Computed values

Calculations on the open step along [1-100] on the (0001) surface of Ti [P63/mmc] (unreconstructed, one layer high) with PBEsol (remark: the same calculation in r2SCAN+rVV10 missed its lab check) yield a step energy per length relative to the close-packed steps (A and B alternating) of 1.23 and an isolated-ledge energy per unit length extrapolated from vicinal surfaces with 2.9–8.0 Å wide terraces of 95.1 meV/Å. Calculations on the open step along [11-2] on the (111) surface of Pt [Fm-3m] (unreconstructed, one layer high) with r2SCAN+rVV10 on rescaled PBEsol geometries (remark: this method missed its lab check; run without spin, though a magnetic state lies lower) yield a step energy ratio β/β_B (per unit length, B = close-packed step with a triangular microfacet) of 1.51 and an isolated-ledge energy per unit length extrapolated from vicinal surfaces with 5.5–13.8 Å wide terraces of 128.2 meV/Å.